First-principles data

Q: What does binary-encounter-Bethe (BEB) theory on G0W0 levels//ωB97X-D3(BJ) give for gaseous As(OMe) (name: methoxoarsenic) (remark: not checked against measurements)?
A: The total ionization cross section at an incident electron energy of 10 eV is 0.323 Å², the total ionization cross section at an incident electron energy of 12 eV is 0.834 Å², the total ionization cross section at an incident electron energy of 15 eV is 1.86 Å², the total ionization cross section at an incident electron energy of 20 eV is 3.73 Å², the total ionization cross section at an incident electron energy of 30 eV is 6.39 Å² and the total ionization cross section at an incident electron energy of 50 eV is 8.43 Å².

Task: estimate the r2SCAN ΔSCF result for a complex of interstitial Cu and Sc replacing Hf in monoclinic hafnium oxide (P2_1/c) (charge +2, atom: O with 1 Cu at 1.82 Å, 2 Hf at 2.16 to 2.22 Å and 1 Sc at 2.23 Å, 1.8 Å from the defect) (remark: such values missed their lab check; less sure, as charge may have moved towards the hole).
Answer: O 1s BE shift referenced to the same crystallographic site in the pristine host 1.05 eV, O 1s binding energy minus its site-averaged value in the defect-free lattice 0.81 eV and ΔE_B(O 1s) due to final-state effects (vs. the same site in the pristine host) -0.57 eV

Task: estimate the LAK on r2SCAN geometries result for a Ga atom (bonded to 5 O; 3.92 Å from the defect) at an O vacancy with one H 3.6 Å away (charge -1; as H on metal; the missing O was bonded to 1 Ga and 3 Zn; the metals nearest to the vacant site are Zn at 1.2 Å, Ga at 1.6 Å, Zn at 2.4 Å, Ga at 3.0 Å and Ga at 3.5 Å) in amorphous multicomponent oxide with In, Ga and Zn cations in a mole ratio of 1:3:2 (remark: such values missed their lab check; a learned potential made the glass; metals trap two of the electrons, and in HSE06 such forms are almost never as stable as charge +1).
Answer: ⁷¹Ga quadrupolar coupling constant C_Q -11.8 MHz

Q: What does DD-r2SCAN give for B on Mg's site next to Na on Mg's site in MgO (Fm-3m) (in its lowest form at each charge) (remark: not checked against measurements)?
A: The relaxation volume of the defect with charge 0 is 5.9 Å3, the minimum dE_f/dε over defect orientations for biaxial tensile strain in the (001) plane, charge state 0 is -99 meV/%, the upper bound over defect orientations of the formation energy change per unit tensile biaxial strain in the (001) plane, defect charge 0 is -79 meV/%, the strain sensitivity of the defect formation energy under [110] uniaxial tensile stress, signed minimum over orientations (q = 0) is -77 meV/% and the strain derivative of the defect formation energy for uniaxial stress along [110] (tensile strain positive), charge state 0, maximum over defect orientations is 3 meV/%.

Q: What does PBEsol on HSE06 geometries give for Cr on Ti's site in anatase TiO2 (I41/amd) (charge 0, spin 1, about C2v symmetry, nucleus: Ti with 6 O at 1.94 to 1.98 Å, 3.75 Å from the atom with the most spin, mean of 2 alike)?
A: The Voronoi atomic spin population ρ is 0.013 electrons.

Task: estimate the r2SCAN on r2SCAN+rVV10 geometries result for a C atom (bonded to 3 H and Si; one of 3 alike) of intact adsorbed SiMe3F on (2×2)-O_fcc/Ir(111) at θ_O = 0.25 (surface coverage 0.98 nm⁻²) (remark: the hole is probably overscreened in this small cell).
Answer: net Bader charge of the core-ionized carbon atom, core-hole charge included -1.42 e and adsorbate's uptake of Bader electrons in response to core ionisation (overstates the charge transfer) 0.15

Task: estimate the PBEsol on r2SCAN geometries result for an additional cobalt atom in the amorphous Hf2Si2O5N2 matrix (q = +1, midgap Fermi level, mean over the most stable site in each supercell) (remark: not checked against measurements; a learned potential made the glass).
Answer: E_sol (ref. bulk Co) 2.14 eV and E_sol vs. isolated Co atom -3.68 eV

Task: estimate the r2SCAN+rVV10 result for the etch step (*O)SiF3 + H2O(g) → *OH + SiF3(OH)(g) (H2O breaking the last Si-O back bond; once the site has reacted with 3 HF) on bare α-quartz SiO2(0001), closed by siloxane bridges (1.44 nm² cell) (remark: this method missed its lab check on barriers).
Answer: forward barrier from the adsorbed state 1.29 eV, transition state energy E_TS referenced to the free reactants 0.66 eV and E_a,rev (from adsorbed products) 1.18 eV

Q: What does DLPNO-CCSD(T)/CBS//B3LYP-D4 plus ωB97M-V/SMD solvation give for F⁻-induced Si–O bond scission of Si(OH)3-OH in water (1 M etchant, 4 more waters treated explicitly, associative channel) (remark: this method missed its lab check)?
A: The Gibbs free energy of association of the separated reactants into the reactant complex at 25 °C is 8.8 kJ/mol, the G(TS1) − G(separated reactants) for Si–F formation at 25 °C is 35.6 kJ/mol, the ΔG(separated reactants → intermediate adduct) at 25 °C is 23.1 kJ/mol, the relative Gibbs energy of TS2 (Si-O cleavage and H transfer, 25 °C, separated reactants = 0) is 74.4 kJ/mol and the Gibbs free energy of the product complex relative to the separated reactants at 25 °C is 22.8 kJ/mol.

Q: What does harmonic transition-state theory on RPBE//rev-vdW-DF2 give for the conversion of surface-bound HCOOH to surface-bound HCOO and one H adatom on Ru(0001) with acac preadsorbed at an areal density of 2.5 nm⁻² (1.59 nm² cell, acac: acetylacetonate) (remark: any barrier to entering the layer is left out)?
A: The log10 of the probability of reaction per impinging gas molecule at 300 °C, provided the layer does not block it is -9.6.

Task: estimate the r2SCAN+rVV10 result for the etch step *Zr + *OH + HF(g) + NH3(g) → *Zr-F + H2O(g) + NH3(g) (HF turning OH into H2O, with NH3 as the proton's relay) on hydroxylated m-ZrO2(001), bridging OH 7.5 nm⁻² (A_cell = 1.07 nm²) (remark: not checked against measurements; a higher saddle may lie on the way; a lower path may exist; the saddle covers only a later part of the step).
Answer: E_act (measured from the beginning of the reaction pathway) 0.41 eV and transition state energy E_TS referenced to the free reactants -1.63 eV

Task: estimate the RPBE//r2SCAN+rVV10 result for the reaction O-H* + SiH2(NMe2)2 → O-SiH2(NMe2)* + HNMe2 (first ligand exchange) on hydroxylated α-Al2O3(0001) surface with 15.3 nm⁻² of bridging OH (A_cell = 1.37 nm²) (remark: r2SCAN+rVV10 missed its lab check on barriers).
Answer: forward barrier from the adsorbed state 0.91 eV, transition state energy E_TS referenced to the non-interacting reactants 1.53 eV, activation barrier for the reverse reaction, starting from the adsorbed products 1.35 eV and overall activation energy (maximum energy increase from any state to any later state, including desorption) 1.53 eV